Relaxed structures from a DFT study of N in place of O at the head-to-tail 90° domain wall on (101) in tetragonal PbTiO3

They can include metastable forms and reference structures, such as a clean host or a free molecule. Learned potentials proposed many of the starting structures, and made any amorphous part.

The defect with the wall at one place (NO155Pb52Ti52, charge -1), relaxed in r2SCAN+rVV10:
260
Lattice="5.7218 7.7498 0 -5.7218 7.7498 0 3.1135 -0.0001 37.0891" pbc="T T T"
O 1.326 1.938 0.383
O -1.521 5.813 0.438
O 1.326 5.813 0.383
O 4.2 5.813 0.438
O -1.521 9.688 0.438
O 1.327 9.688 0.383
O 4.2 9.688 0.438
O 1.326 13.563 0.383
O -0.071 3.876 1.806
O -0.071 7.75 1.806
O 5.651 7.75 1.806
O -0.071 11.625 1.806
Ti -0.265 1.938 2.065
Ti -0.265 5.813 2.065
Ti -0.265 9.688 2.065
Ti -0.265 13.563 2.065
Pb 2.492 3.876 2.197
Pb -3.23 7.751 2.197
Pb 2.492 7.751 2.197
Pb 2.492 11.626 2.197
O 1.278 1.938 3.24
O 1.278 5.813 3.24
O 1.278 9.688 3.24
O 1.278 13.563 3.24
O -1.584 5.813 3.255
O 4.138 5.813 3.255
O -1.584 9.688 3.255
O 4.138 9.688 3.255
O 2.596 3.876 4.657
O -3.126 7.751 4.656
O 2.596 7.751 4.657
O 2.596 11.625 4.656
Ti -3.371 5.813 4.931
Ti 2.351 5.813 4.931
Ti -3.371 9.688 4.931
Ti 2.351 9.688 4.931
Pb -0.627 3.876 5.049
Pb -0.627 7.751 5.049
Pb 5.095 7.751 5.049
Pb -0.627 11.626 5.049
O 1.039 1.938 6.103
O -1.813 5.813 6.098
O 1.038 5.813 6.103
O 3.909 5.813 6.099
O -1.813 9.688 6.098
O 1.039 9.688 6.103
O 3.909 9.688 6.098
O 1.038 13.563 6.103
O -0.506 3.876 7.52
O -0.507 7.751 7.52
O 5.215 7.751 7.52
O -0.506 11.625 7.521
Ti -0.755 1.938 7.793
Ti -0.755 5.813 7.794
Ti -0.755 9.688 7.794
Ti -0.755 13.563 7.794
Pb 1.99 3.876 7.922
Pb -3.732 7.751 7.921
Pb 1.989 7.751 7.923
Pb 1.99 11.625 7.922
O 0.809 1.938 8.956
O -2.067 5.813 8.965
O 0.808 5.814 8.957
O 3.655 5.813 8.966
O -2.067 9.688 8.965
O 0.808 9.687 8.957
O 3.655 9.689 8.966
O 0.809 13.563 8.956
O 2.109 3.876 10.381
O -3.612 7.751 10.38
O 2.109 7.751 10.383
O 2.108 11.626 10.381
Ti 1.864 1.938 10.658
Ti 1.864 5.813 10.66
Ti 1.864 9.688 10.66
Ti 1.864 13.563 10.658
Pb -1.114 3.874 10.791
Pb -1.113 7.751 10.789
Pb 4.609 7.751 10.792
Pb -1.114 11.627 10.791
O 0.548 1.938 11.824
O -2.297 5.813 11.821
O 0.548 5.814 11.827
O 3.423 5.811 11.821
O -2.297 9.688 11.82
O 0.548 9.687 11.828
O 3.423 9.691 11.821
O 0.547 13.564 11.824
O -0.998 3.878 13.246
O -0.997 7.751 13.241
O 4.718 7.751 13.239
O -0.998 11.623 13.246
Ti -1.239 5.815 13.529
Ti 4.48 5.814 13.534
Ti -1.239 9.686 13.529
Ti 4.48 9.688 13.534
Pb 1.501 3.878 13.648
Pb 1.501 11.624 13.648
Pb -4.227 7.751 13.653
Pb 1.508 7.751 13.658
O 0.318 1.938 14.681
O -2.562 5.821 14.693
O 0.321 5.822 14.686
O 3.156 5.806 14.694
O -2.562 9.68 14.693
O 0.321 9.68 14.686
O 3.156 9.696 14.694
O 0.318 13.563 14.681
O 1.634 3.873 16.083
O -4.1 7.751 16.1
O 1.654 7.751 16.117
O 1.633 11.628 16.083
Ti 1.457 1.946 16.386
Ti 1.459 5.814 16.39
Ti 1.459 9.688 16.39
Ti 1.457 13.556 16.386
Pb 4.209 3.877 16.509
Pb -1.528 7.751 16.504
Pb 4.209 11.625 16.509
Pb 4.231 7.751 16.555
O -2.756 5.823 17.511
O 2.965 5.769 17.518
O -2.755 9.678 17.51
O 2.964 9.733 17.519
O 0.112 1.982 17.584
O 0.11 5.818 17.583
O 0.11 9.683 17.583
O 0.112 13.521 17.584
O 4.359 3.836 18.933
O -1.354 7.751 18.944
O 4.36 11.665 18.934
N 4.374 7.751 18.976
Ti -1.163 5.809 19.22
Ti 4.563 5.858 19.225
Ti 4.564 9.643 19.225
Ti -1.164 9.693 19.22
Pb 1.79 3.874 19.339
Pb -3.973 7.75 19.347
Pb 1.865 7.751 19.327
Pb 1.791 11.628 19.34
O 3.018 1.932 20.401
O 0.156 5.798 20.422
O 3.012 5.756 20.412
O 5.902 5.786 20.435
O 0.155 9.704 20.422
O 3.012 9.745 20.412
O 5.902 9.715 20.435
O 3.019 13.569 20.402
O 1.687 3.87 21.837
O 1.721 7.75 21.804
O 7.401 7.75 21.807
O 1.688 11.63 21.838
Ti 1.94 1.94 22.062
Ti 1.948 5.81 22.067
Pb 4.924 7.75 22.15
Ti 1.949 9.691 22.068
Ti 1.94 13.561 22.063
Pb -0.796 3.867 22.151
Pb -0.792 7.75 22.157
Pb -0.796 11.633 22.151
O 0.381 5.824 23.246
O 0.382 9.677 23.247
O 3.246 1.928 23.254
O 3.25 5.811 23.262
O 6.101 5.821 23.255
O 3.25 9.689 23.262
O 6.101 9.68 23.255
O 3.246 13.573 23.255
O 4.791 3.873 24.67
O -0.936 7.75 24.672
O 4.784 7.75 24.686
O 4.791 11.627 24.67
Ti -0.666 5.812 24.91
Ti 5.057 5.814 24.914
Ti -0.665 9.688 24.91
Ti 5.056 9.686 24.913
Pb 2.318 3.874 25.022
Pb 2.318 7.75 25.024
Pb -3.403 7.75 25.018
Pb 2.318 11.627 25.022
O 3.48 1.939 26.095
O 0.631 5.813 26.107
O 3.478 5.807 26.097
O 6.353 5.811 26.112
O 0.631 9.688 26.108
O 3.478 9.694 26.097
O 6.352 9.689 26.111
O 3.48 13.562 26.095
O 2.175 3.875 27.524
O 2.179 7.75 27.521
O 7.899 7.75 27.523
O 2.176 11.626 27.525
Ti 2.444 1.937 27.766
Ti 2.444 5.812 27.767
Ti 2.444 9.688 27.767
Ti 2.444 13.563 27.766
Pb -0.295 3.875 27.876
Pb -0.295 7.75 27.876
Pb 5.427 7.75 27.876
Pb -0.295 11.626 27.877
O 0.869 5.814 28.946
O 6.591 5.814 28.947
O 0.869 9.687 28.946
O 6.591 9.687 28.947
O 3.744 1.937 28.958
O 3.744 5.812 28.959
O 3.744 9.688 28.959
O 3.744 13.563 28.958
O 5.292 3.875 30.374
O -0.431 7.75 30.374
O 5.291 7.75 30.375
O 5.292 11.625 30.374
Ti -0.167 5.813 30.623
Ti 5.555 5.813 30.623
Ti -0.167 9.688 30.623
Ti 5.555 9.688 30.623
Pb 2.817 3.875 30.735
Pb -2.904 7.75 30.734
Pb 2.817 7.75 30.735
Pb 2.817 11.625 30.734
O 3.982 1.938 31.8
O 1.139 5.813 31.809
O 3.982 5.812 31.801
O 6.861 5.813 31.81
O 1.139 9.687 31.809
O 3.982 9.688 31.8
O 6.861 9.688 31.81
O 3.982 13.562 31.8
O 2.684 3.875 33.227
O 2.684 7.75 33.227
O 8.406 7.75 33.227
O 2.684 11.625 33.227
Ti 2.931 1.938 33.481
Ti 2.931 5.813 33.482
Ti 2.931 9.688 33.481
Ti 2.931 13.563 33.481
Pb 0.197 3.875 33.589
Pb 0.197 7.75 33.589
Pb 5.919 7.75 33.589
Pb 0.197 11.625 33.589
O 4.246 1.938 34.667
O 1.367 5.813 34.651
O 4.246 5.813 34.668
O 7.089 5.813 34.651
O 1.367 9.688 34.651
O 4.246 9.688 34.667
O 7.089 9.688 34.651
O 4.246 13.563 34.667
O 5.773 3.875 36.061
O 0.051 7.75 36.061
O 5.773 7.75 36.061
O 5.773 11.625 36.061
Ti 0.226 5.813 36.335
Ti 5.948 5.813 36.335
Ti 0.226 9.688 36.335
Ti 5.948 9.688 36.335
Pb 3.202 3.875 36.42
Pb -2.52 7.75 36.42
Pb 3.202 7.751 36.42
Pb 3.202 11.626 36.42

The defect with the wall at one place (NO155Pb52Ti52, charge -1), relaxed in r2SCAN+rVV10:
260
Lattice="5.7218 7.7498 0 -5.7218 7.7498 0 2.8701 -0.0001 37.0891" pbc="T T T"
O 1.338 1.938 0.379
O -1.51 5.813 0.435
O 1.338 5.813 0.379
O 4.212 5.813 0.435
O -1.51 9.688 0.435
O 1.338 9.688 0.379
O 4.212 9.688 0.435
O 1.338 13.562 0.379
O -0.062 3.875 1.803
O -0.062 7.75 1.803
O 5.66 7.75 1.803
O -0.062 11.625 1.803
Ti -0.255 1.938 2.065
Ti -0.255 5.813 2.065
Ti -0.255 9.688 2.065
Ti -0.255 13.562 2.065
Pb 2.505 3.875 2.199
Pb -3.217 7.75 2.199
Pb 2.505 7.75 2.199
Pb 2.505 11.625 2.199
O 1.286 1.938 3.238
O 1.286 5.813 3.238
O 1.286 9.688 3.238
O 1.286 13.563 3.238
O -1.577 5.813 3.251
O 4.145 5.813 3.252
O -1.577 9.688 3.252
O 4.145 9.688 3.252
O 2.599 3.875 4.655
O -3.123 7.75 4.655
O 2.599 7.75 4.655
O 2.599 11.625 4.655
Ti -3.368 5.813 4.932
Ti 2.354 5.813 4.932
Ti -3.368 9.688 4.932
Ti 2.354 9.688 4.932
Pb -0.623 3.875 5.053
Pb -0.623 7.75 5.053
Pb 5.099 7.75 5.053
Pb -0.623 11.625 5.053
O 1.04 1.938 6.102
O -1.811 5.812 6.098
O 1.04 5.813 6.103
O 3.91 5.812 6.098
O -1.811 9.688 6.098
O 1.04 9.687 6.103
O 3.91 9.688 6.098
O 1.04 13.563 6.102
O -0.51 3.875 7.521
O -0.511 7.75 7.521
O 5.211 7.75 7.521
O -0.51 11.625 7.521
Ti -0.76 1.938 7.797
Ti -0.76 5.813 7.797
Ti -0.76 9.688 7.797
Ti -0.76 13.563 7.797
Pb 1.986 3.875 7.928
Pb -3.735 7.75 7.928
Pb 1.986 7.75 7.929
Pb 1.986 11.625 7.929
O 0.802 1.938 8.959
O -2.074 5.812 8.966
O 0.801 5.814 8.96
O 3.648 5.812 8.967
O -2.074 9.688 8.966
O 0.801 9.687 8.96
O 3.648 9.688 8.967
O 0.802 13.563 8.959
O 2.096 3.875 10.384
O -3.625 7.75 10.384
O 2.098 7.75 10.386
O 2.096 11.625 10.384
Ti 1.852 1.938 10.664
Ti 1.852 5.813 10.666
Ti 1.851 9.688 10.666
Ti 1.851 13.563 10.665
Pb -1.124 3.875 10.8
Pb -1.123 7.75 10.798
Pb 4.599 7.751 10.8
Pb -1.124 11.626 10.8
O 0.534 1.938 11.829
O -2.311 5.813 11.824
O 0.535 5.814 11.832
O 3.41 5.81 11.825
O -2.311 9.688 11.824
O 0.535 9.687 11.833
O 3.41 9.691 11.825
O 0.534 13.563 11.83
O -1.02 7.75 13.245
O 4.696 7.751 13.245
O -1.019 3.879 13.251
O -1.019 11.622 13.251
Ti -1.26 5.816 13.538
Ti 4.46 5.813 13.541
Ti -1.26 9.686 13.537
Ti 4.46 9.688 13.542
Pb 1.485 3.878 13.661
Pb -4.242 7.751 13.666
Pb 1.492 7.751 13.671
Pb 1.485 11.624 13.662
O 0.293 1.938 14.691
O -2.59 5.82 14.694
O 0.296 5.823 14.697
O 3.131 5.807 14.694
O -2.59 9.681 14.693
O 0.295 9.679 14.697
O 3.131 9.696 14.695
O 0.293 13.563 14.692
O 1.601 3.874 16.099
O -4.134 7.751 16.115
O 1.626 7.751 16.13
O 1.599 11.628 16.1
Ti 1.41 1.945 16.396
Ti 1.412 5.813 16.401
Ti 1.411 9.689 16.401
Ti 1.41 13.558 16.398
Pb -1.56 3.881 16.528
Pb -1.568 7.752 16.527
Pb -1.559 11.622 16.527
Pb 4.174 7.75 16.561
O -2.784 5.822 17.534
O 2.939 5.772 17.543
O -2.784 9.68 17.533
O 2.938 9.731 17.544
O 0.077 1.976 17.586
O 0.079 5.823 17.584
O 0.078 9.678 17.584
O 0.077 13.528 17.586
O -1.406 3.92 18.931
O -1.41 7.751 18.943
O -1.405 11.583 18.929
N 4.318 7.751 18.98
Ti -1.418 5.812 19.235
Ti 4.304 5.856 19.228
Ti 4.303 9.644 19.227
Ti -1.417 9.691 19.235
Pb 1.406 3.873 19.34
Pb 1.495 7.75 19.345
Pb 7.043 7.752 19.328
Pb 1.412 11.628 19.343
O 2.856 1.946 20.422
O 0.002 5.812 20.404
O 2.841 5.774 20.426
O 5.743 5.759 20.408
O 0.002 9.692 20.404
O 2.841 9.73 20.427
O 5.743 9.743 20.407
O 2.857 13.557 20.423
O 1.463 3.876 21.831
O 1.487 7.751 21.797
O 7.161 7.751 21.788
O 1.464 11.627 21.832
Ti 1.699 1.937 22.047
Ti 1.699 13.565 22.048
Ti 1.707 5.808 22.058
Ti 1.707 9.693 22.059
Pb -1.044 3.868 22.151
Pb 4.666 7.75 22.165
Pb -1.04 7.751 22.155
Pb -1.043 11.632 22.152
O 0.142 5.826 23.238
O 5.859 5.82 23.241
O 0.142 9.676 23.239
O 5.858 9.683 23.24
O 2.997 1.923 23.252
O 3.007 5.815 23.261
O 3.008 9.686 23.262
O 2.998 13.58 23.253
O 4.552 3.873 24.659
O -1.175 7.751 24.666
O 4.548 7.751 24.673
O 4.551 11.629 24.658
Ti -0.905 5.814 24.905
Ti 4.816 5.812 24.908
Ti -0.905 9.687 24.907
Ti 4.815 9.689 24.907
Pb 2.077 3.872 25.016
Pb -3.644 7.751 25.011
Pb 2.076 7.75 25.02
Pb 2.077 11.629 25.016
O 3.244 1.94 26.089
O 0.394 5.813 26.099
O 3.244 5.808 26.091
O 6.115 5.81 26.101
O 0.394 9.688 26.1
O 3.243 9.694 26.091
O 6.115 9.692 26.1
O 3.244 13.562 26.089
O 1.941 3.875 27.518
O 1.944 7.75 27.515
O 7.663 7.751 27.517
O 1.94 11.626 27.519
Ti 2.209 1.937 27.763
Ti 2.21 5.812 27.764
Ti 2.209 9.689 27.763
Ti 2.209 13.564 27.763
Pb -0.53 3.875 27.873
Pb -0.53 7.75 27.875
Pb 5.192 7.751 27.873
Pb -0.53 11.626 27.874
O 0.635 5.814 28.94
O 6.356 5.814 28.94
O 0.635 9.687 28.94
O 6.356 9.687 28.94
O 3.51 1.937 28.953
O 3.51 5.812 28.954
O 3.51 9.688 28.953
O 3.51 13.564 28.953
O 5.06 3.875 30.369
O -0.662 7.75 30.369
O 5.059 7.75 30.369
O 5.06 11.626 30.368
Ti -0.399 5.813 30.62
Ti 5.323 5.813 30.62
Ti -0.399 9.688 30.62
Ti 5.323 9.688 30.62
Pb 2.585 3.875 30.733
Pb -3.137 7.75 30.732
Pb 2.585 7.75 30.732
Pb 2.585 11.625 30.732
O 3.751 1.938 31.796
O 0.908 5.813 31.803
O 3.751 5.813 31.796
O 6.63 5.813 31.803
O 0.908 9.687 31.804
O 3.751 9.688 31.796
O 6.63 9.688 31.803
O 3.751 13.562 31.796
O 2.454 3.875 33.222
O 2.454 7.75 33.222
O 8.176 7.75 33.222
O 2.453 11.625 33.222
Ti 2.7 1.938 33.479
Ti 2.7 5.813 33.479
Ti 2.7 9.688 33.479
Ti 2.7 13.562 33.479
Pb -0.034 3.875 33.587
Pb -0.034 7.75 33.587
Pb 5.688 7.75 33.587
Pb -0.034 11.625 33.587
O 1.136 5.813 34.646
O 6.858 5.813 34.646
O 1.136 9.688 34.646
O 6.858 9.688 34.646
O 4.016 1.938 34.663
O 4.016 5.813 34.663
O 4.016 9.688 34.663
O 4.016 13.562 34.663
O 5.542 3.875 36.056
O -0.18 7.75 36.056
O 5.542 7.75 36.056
O 5.543 11.625 36.056
Ti -0.004 5.813 36.333
Ti 5.717 5.812 36.333
Ti -0.005 9.687 36.333
Ti 5.717 9.687 36.333
Pb 2.972 3.875 36.42
Pb -2.75 7.75 36.42
Pb 2.972 7.75 36.42
Pb 2.972 11.625 36.42

The defect with the wall at one place (NO155Pb52Ti52, charge -1), relaxed in r2SCAN+rVV10:
260
Lattice="5.7218 7.7498 0 -5.7218 7.7498 0 2.6089 -0.0001 37.0891" pbc="T T T"
O 1.332 1.938 0.379
O -1.517 5.813 0.435
O 1.332 5.813 0.38
O 4.205 5.813 0.435
O -1.517 9.687 0.435
O 1.332 9.688 0.38
O 4.205 9.688 0.435
O 1.332 13.562 0.379
O -0.068 3.875 1.803
O -0.068 7.75 1.803
O 5.654 7.75 1.803
O -0.068 11.625 1.803
Ti -0.262 1.938 2.062
Ti -0.262 5.813 2.062
Ti -0.262 9.688 2.062
Ti -0.262 13.562 2.062
Pb 2.497 3.875 2.194
Pb -3.225 7.75 2.194
Pb 2.497 7.75 2.194
Pb 2.497 11.625 2.194
O 1.28 1.938 3.236
O 1.28 5.813 3.237
O 1.28 9.687 3.236
O 1.28 13.562 3.236
O -1.582 5.812 3.251
O 4.14 5.812 3.251
O -1.582 9.688 3.251
O 4.14 9.688 3.251
O 2.594 3.875 4.654
O -3.128 7.75 4.654
O 2.594 7.75 4.654
O 2.594 11.625 4.654
Ti -3.374 5.812 4.928
Ti 2.348 5.813 4.928
Ti -3.374 9.688 4.928
Ti 2.348 9.687 4.928
Pb -0.629 3.875 5.046
Pb -0.629 7.75 5.046
Pb 5.092 7.75 5.046
Pb -0.629 11.625 5.046
O 1.035 1.938 6.1
O -1.816 5.812 6.096
O 1.035 5.813 6.1
O 3.906 5.812 6.096
O -1.816 9.688 6.096
O 1.035 9.687 6.1
O 3.905 9.688 6.096
O 1.035 13.562 6.099
O -0.514 3.875 7.518
O -0.514 7.75 7.518
O 5.207 7.75 7.518
O -0.514 11.625 7.518
Ti -0.765 1.938 7.791
Ti -0.765 5.812 7.791
Ti -0.765 9.688 7.792
Ti -0.765 13.562 7.791
Pb 1.981 3.875 7.92
Pb -3.741 7.75 7.919
Pb 1.981 7.75 7.921
Pb 1.981 11.625 7.921
O 0.799 1.937 8.954
O -2.077 5.812 8.963
O 0.799 5.813 8.955
O 3.645 5.812 8.963
O -2.077 9.688 8.963
O 0.798 9.687 8.955
O 3.645 9.688 8.963
O 0.799 13.563 8.954
O 2.095 3.875 10.379
O -3.626 7.75 10.379
O 2.096 7.75 10.382
O 2.094 11.625 10.379
Ti 1.849 1.938 10.656
Ti 1.848 5.813 10.657
Ti 1.848 9.688 10.658
Ti 1.849 13.563 10.656
Pb -1.127 3.874 10.791
Pb -1.126 7.75 10.789
Pb 4.596 7.75 10.792
Pb -1.127 11.626 10.791
O 0.533 1.937 11.822
O -2.314 5.812 11.819
O 0.533 5.814 11.825
O 3.407 5.809 11.82
O -2.314 9.688 11.819
O 0.533 9.687 11.825
O 3.407 9.691 11.82
O 0.533 13.564 11.822
O -1.017 3.878 13.246
O -1.018 7.75 13.239
O 4.696 7.751 13.239
O -1.018 11.623 13.246
Ti -1.264 5.815 13.528
Ti 4.455 5.814 13.532
Ti -1.264 9.686 13.527
Ti 4.455 9.688 13.533
Pb 1.483 3.878 13.649
Pb -4.244 7.751 13.654
Pb 1.49 7.751 13.66
Pb 1.483 11.624 13.65
O 0.295 1.936 14.681
O -2.586 5.821 14.689
O 0.298 5.823 14.685
O 3.132 5.805 14.689
O -2.586 9.68 14.689
O 0.298 9.679 14.685
O 3.132 9.698 14.69
O 0.295 13.566 14.681
O 1.596 3.872 16.092
O -4.134 7.751 16.111
O 1.619 7.751 16.127
O 1.595 11.63 16.093
Ti 1.378 1.944 16.381
Ti 1.381 5.812 16.386
Ti 1.38 9.69 16.386
Ti 1.378 13.559 16.382
Pb -1.602 3.877 16.531
Pb -1.608 7.752 16.527
Pb -1.601 11.626 16.53
Pb 4.128 7.751 16.578
O -2.801 5.822 17.547
O -2.801 9.681 17.546
O 0.06 1.974 17.561
O 0.06 5.824 17.559
O 2.917 5.764 17.552
O 0.06 9.677 17.56
O 2.917 9.739 17.553
O 0.06 13.53 17.562
O -1.454 3.917 18.946
O -1.452 11.585 18.945
O -1.465 7.751 18.957
N 4.249 7.751 18.994
Pb 1.066 3.88 19.327
Ti -1.662 5.808 19.257
Ti 4.059 5.861 19.261
Pb 1.099 7.751 19.342
Pb 6.726 7.751 19.308
Ti 4.059 9.64 19.262
Ti -1.662 9.695 19.257
Pb 1.067 11.621 19.329
O 5.588 5.747 20.409
O -0.146 5.823 20.397
O -0.146 9.681 20.397
O 5.587 9.756 20.409
O 2.708 1.954 20.46
O 2.691 5.79 20.474
O 2.691 9.713 20.475
O 2.708 13.55 20.461
O 1.245 3.881 21.849
O 1.254 7.751 21.823
O 6.937 7.751 21.8
O 1.246 11.622 21.849
Ti 1.437 1.938 22.049
Ti 1.437 13.564 22.05
Ti 1.454 5.81 22.061
Ti 1.455 9.691 22.062
Pb 4.412 3.879 22.17
Pb 4.396 7.75 22.175
Pb -1.31 7.75 22.18
Pb 4.412 11.621 22.169
O -0.108 5.823 23.246
O 5.611 5.817 23.246
O -0.108 9.679 23.247
O 5.611 9.686 23.246
O 2.746 1.922 23.263
O 2.759 5.821 23.278
O 2.76 9.681 23.279
O 2.746 13.581 23.264
O 4.295 3.874 24.661
O -1.429 7.751 24.669
O 4.297 7.751 24.677
O 4.294 11.628 24.66
Ti -1.165 5.813 24.91
Ti 4.553 5.813 24.912
Ti -1.165 9.688 24.911
Ti 4.553 9.688 24.912
Pb 1.815 3.871 25.01
Pb -3.906 7.751 25.006
Pb 1.814 7.75 25.015
Pb 1.815 11.63 25.01
O 2.987 1.94 26.095
O 0.135 5.812 26.103
O 2.988 5.809 26.098
O 5.856 5.809 26.103
O 0.135 9.689 26.104
O 2.988 9.693 26.098
O 5.856 9.693 26.103
O 2.987 13.562 26.095
O 1.679 3.875 27.522
O 1.681 7.751 27.521
O 7.401 7.751 27.52
O 1.679 11.626 27.522
Ti 1.948 1.938 27.763
Ti 1.948 5.812 27.765
Ti 1.948 9.689 27.764
Ti 1.947 13.564 27.763
Pb -0.791 3.875 27.874
Pb -0.791 7.75 27.875
Pb 4.931 7.751 27.874
Pb -0.791 11.626 27.875
O 0.371 5.814 28.943
O 6.093 5.814 28.943
O 0.371 9.687 28.944
O 6.093 9.688 28.943
O 3.246 1.937 28.956
O 3.246 5.813 28.958
O 3.246 9.688 28.958
O 3.246 13.564 28.956
O 4.795 3.875 30.372
O -0.927 7.75 30.372
O 4.794 7.75 30.372
O 4.795 11.626 30.371
Ti -0.663 5.813 30.621
Ti 5.059 5.813 30.62
Ti -0.663 9.688 30.621
Ti 5.059 9.688 30.62
Pb 2.322 3.875 30.731
Pb -3.4 7.75 30.73
Pb 2.322 7.75 30.73
Pb 2.321 11.625 30.73
O 3.486 1.938 31.798
O 0.643 5.813 31.806
O 3.486 5.813 31.798
O 6.365 5.813 31.805
O 0.643 9.688 31.806
O 3.486 9.688 31.798
O 6.365 9.688 31.805
O 3.486 13.563 31.798
O 2.187 3.875 33.224
O 2.187 7.75 33.224
O 7.909 7.75 33.224
O 2.186 11.625 33.224
Ti 2.434 1.938 33.478
Ti 2.434 5.813 33.478
Ti 2.434 9.688 33.478
Ti 2.434 13.562 33.478
Pb -0.299 3.875 33.585
Pb -0.299 7.75 33.585
Pb 5.423 7.75 33.585
Pb -0.299 11.625 33.585
O 0.869 5.813 34.647
O 6.591 5.813 34.647
O 0.869 9.688 34.647
O 6.591 9.688 34.647
O 3.749 1.938 34.664
O 3.749 5.813 34.664
O 3.749 9.688 34.664
O 3.749 13.562 34.664
O 5.274 3.875 36.057
O -0.448 7.75 36.057
O 5.274 7.75 36.057
O 5.274 11.625 36.057
Ti -0.272 5.812 36.331
Ti 5.45 5.812 36.331
Ti -0.272 9.687 36.331
Ti 5.45 9.688 36.331
Pb 2.706 3.875 36.416
Pb -3.016 7.75 36.417
Pb 2.706 7.75 36.416
Pb 2.706 11.625 36.416
